First-principles data

Q: What does DFT (r2SCAN) give for monoclinic Sc₂Pt₂In₃Al (space group Cm, no. 8)?
A: The plasma frequency is 3.67 eV, the √⟨v_F²⟩ is 5.14 ×10⁵ m/s, the ρ_0 × λ is 20.5 ×10⁻¹⁶ Ω m², the smallest intraband plasma frequency is 2.88 eV, the largest principal plasma frequency is 4.47 eV and the product of resistivity and electron mean free path along the most favourable axis is 14.2 ×10⁻¹⁶ Ω m².

Q: What does DFT (r2SCAN) give for hexagonal Sc₃ZnO (space group P6₃/m, no. 176)?
A: The ε″ (interband, 0.5 eV) is 47, the ε″ (interband, 0.75 eV) is 32, the ε″ (interband, 1 eV) is 34, the ε″ (interband, 1.25 eV) is 23, the ε″ (interband, 1.5 eV) is 17 and the ε″ (interband, 2 eV) is 14.

Q: What does DFT (r2SCAN) give for TiMnAl2 (space group Cmcm)?
A: The partial DOS of Ti 3d states at E_F per eV and Ti atom is 0.63, the partial DOS of Mn 3d states at E_F per eV and Mn atom is 0.36 and the partial DOS of Al 3p states at E_F per eV and Al atom is 0.077.

Q: What does DFT (r2SCAN) give for LaY2Al3 (space group P4/mmm)?
A: The average volume of lanthanum atoms by Bader partitioning is 25.2 Å³, the average volume of yttrium atoms by Bader partitioning is 17.8 Å³ and the average volume of aluminum atoms by Bader partitioning is 29.3 Å³.

Q: What does DFT (r2SCAN) give for rhombohedral Sr₄RuO₆ (space group R3̄c, no. 167)?
A: The electron density-of-states effective mass is 13 m0, the CB effective density of states at 300 K is 1.2e+21 cm^-3, the E(next same-spin CB) − E(lowest CB) is 0.00 eV, the m_h* is 2.6 m0, the hole DOS mass m_dh is 2.4 m0 and the 300 K effective density of valence-band states N_V is 9.5e+19 cm^-3.

Q: What does r2SCAN+U give for monoclinic CsFeGaF₆ (space group C2, no. 5)?
A: The mean atomic volume is 18.0 Å^3/atom.

Q: What does hybrid DFT (HSE06) give for Y2Co2O7 (space group R-3)?
A: The calculated minimum vertical gap between the valence and conduction bands is 1.97 eV.

Q: What does DFT (r2SCAN) give for trigonal CaHf(PO₄)₂ (space group P3̄m1, no. 164)?
A: The E above hull is 76 meV/atom, the energy of cohesion is 6.17 eV per atom, the density is 4.32 g cm⁻³ and the formation energy per atom including spin-orbit coupling is -3.008 eV per atom.

Q: What does r2SCAN+U give for Li2VP2O7 (space group P-1)?
A: The conduction-band effective mass is 0.57 m0.

Task: estimate the DFT (r2SCAN) result for tetragonal germania (space group I4̄m2, no. 119).
Answer: average volume of germanium atoms by Bader partitioning 8.0 Å³ and average volume of oxygen atoms by Bader partitioning 18.6 Å³

Task: estimate the r2SCAN+rVV10 result for Ni2In-type rubidium sulphide.
Answer: V_zz at the S nucleus 0.62 ×10²¹ V/m², quadrupole asymmetry parameter for sulfur 0.00, magnitude of the S quadrupole coupling constant 1.03 MHz and highest S NQR frequency 0.517 MHz

Q: What does hybrid DFT (HSE06) give for monoclinic lithium cesium sulfate?
A: The calculated E_gap is 7.25 eV.